{"formula": "NiPd3InBi", "sg": "P3m1", "xc": "DFT-PBEsol", "density of states within about 0.2 eV of the Fermi level [states/eV per atom]": 0.576}